Simulation summary

Task: estimate the LDA result for CuAl2-type Ta₂Ni.
Answer: density of states within about 0.2 eV of the Fermi energy 1.011 states/eV per atom

Q: What does rev-vdW-DF2 give for rhombohedral Mn1 Te2 [R3̄m] (under biaxial strain of -1.6% in the (0001) plane)?
A: The density of states within about 0.2 eV of the Fermi energy is 0.708 states/eV per atom, the spin polarization ratio near the Fermi energy is -21.90 %, the largest local magnetic moment (spin contribution) is 2.818 Bohr magnetons, the E(ε) − E(0) is 2.371 meV per atom and the half-trace of the in-plane stress tensor (compression negative) is -0.859 GPa.
Measurements on unstrained Mn1 Te2 (cubic, Pa-3) find an ordered moment of 5 μB (for Mn, 4.2 K).

Q: What does MS0 give for tetragonal Au2 Cu1 P1 [P4/mmm]?
A: The density of states within about 0.2 eV of the Fermi energy is 0.379 states/eV per atom.

Task: estimate the vdW-DF-cx result for monoclinic Se1 Te1 Zr1 [C2/m] (uniaxial [010] strain of +1.6%).
Answer: density of states within about 0.2 eV of the Fermi energy 0.111 states/eV per atom

Task: estimate the HSE06 result for TaCoNiGa [F-43m] (remark: doubtful: a missing or small moment may come from starting with too little spin, or none).
Answer: density of states within about 0.2 eV of the Fermi energy 0.710 states/eV per atom and average band velocity magnitude at EF 2.942 10⁵ m/s

Q: What does r2SCAN give for tetragonal Co1 In2 Sc3 [P4/mmm] (under 5 GPa)?
A: The density of states within about 0.2 eV of the Fermi energy is 0.370 states/eV per atom and the spin polarization ratio near the Fermi energy is -15.38 %.

Q: What does HSE06 give for NbTaCo3Ir [R3m]?
A: The density of states within about 0.2 eV of the Fermi energy is 0.443 states/eV per atom, the spin polarization ratio near the Fermi energy is -10.73 % and the largest local magnetic moment (spin contribution) is 2.096 Bohr magnetons.

Task: estimate the r2SCAN+rVV10 result for monoclinic Mn1 Se4 Si1 [C2/m] (fixed TiMnSe₄ cell).
Answer: density of states within about 0.2 eV of the Fermi energy 0.118 states/eV per atom, spin polarization ratio near the Fermi energy 25.31 %, G_Hill 21.80 GPa, Young's modulus E in the Hill approximation 53.99 GPa, largest local magnetic moment (spin contribution) 3.280 Bohr magnetons and Hill-averaged Poisson ratio 0.238